| crystal | system | theory | remark | D_0 [eV] |
|---|---|---|---|---|
| the gas-phase dissociation MnBr(CO)5 → MnBr(CO)4 + CO | - | r2SCAN-D4//ωB97X-D3(BJ) | not checked against measurements | 1.36 |
| gas-phase bond fission of OsI<sub>2</sub> yielding OsI + I | - | ωB97M-V//ωB97X-D3(BJ) | not checked against measurements; includes a large, rough spin-orbit shift | 2.90 |
| loss of NH<sub>3</sub> from GeCl<sub>2</sub>(NH<sub>3</sub>) to give GeCl<sub>2</sub> in the gas phase | - | B2GP-PLYP-D3(BJ)//ωB97X-D3(BJ) | not checked against measurements | 0.85 |
| the gas-phase dissociation AlCl3(NHMe2) → AlCl2(NHMe2) + Cl | - | PBE0-D3(BJ)//ωB97X-D3(BJ) | not checked against measurements | 5.26 |
| gas-phase dissociation Zr(OMe)4(OH2) → Zr(OMe)3(OH2) + OCH3 | - | ωB97M-V//ωB97X-D3(BJ) | not checked against measurements | 4.83 |
| the gas-phase dissociation ZrCl3(OiPr) → ZrCl2(OiPr) + Cl | - | PBE0-D3(BJ)//ωB97X-D3(BJ) | not checked against measurements | 4.98 |
| gas-phase bond fission of SnH<sub>3</sub>(CF<sub>3</sub>) yielding SnH<sub>2</sub>(CF<sub>3</sub>) + H | - | ωB97M-V//ωB97X-D3(BJ) | not checked against measurements | 3.22 |
| the gas-phase dissociation CH2FCH2 → C2H3F + H | parent molecule: 2-fluoroethyl radical | r2SCAN-D4//ωB97X-D3(BJ) | not checked against measurements | 1.55 |
| loss of NO from W(CO)<sub>2</sub>(NO) to give W(CO)<sub>2</sub> in the gas phase | - | CCSD(T)//ωB97X-D3(BJ) | not checked against measurements; some of this molecule's thresholds have a large triples correction | 3.30 |
| the gas-phase dissociation GaH2(NH2) → GaH(NH2) + H | - | CCSD(T)//ωB97X-D3(BJ) | not checked against measurements | 3.51 |
| the gas-phase dissociation SiMe3(dmae) → SiMe3 + dmae | dmae: 2-dimethylaminoethoxo | B2GP-PLYP-D3(BJ)//ωB97X-D3(BJ) | not checked against measurements | 5.09 |
| the gas-phase dissociation TaF4(OtBu) → TaF4 + OtBu | - | B2GP-PLYP-D3(BJ)//ωB97X-D3(BJ) | not checked against measurements | 5.01 |
| gas-phase dissociation SiF(NMe2)2 → SiF(NMe2) + NMe2 | - | r2SCAN-D4//ωB97X-D3(BJ) | not checked against measurements | 1.93 |
| the gas-phase dissociation HfH(NMe2) → Hf(NMe2) + H | - | PBE0-D3(BJ)//ωB97X-D3(BJ) | not checked against measurements; the spin-orbit correction may lower a closed shell slightly too much | 2.85 |
| the gas-phase dissociation CuCp → Cu + Cp | - | ωB97M-V//ωB97X-D3(BJ) | not checked against measurements | 2.38 |
| gas-phase dissociation SiH2(tBu) → SiH(tBu) + H | - | B2GP-PLYP-D3(BJ)//ωB97X-D3(BJ) | not checked against measurements | 2.92 |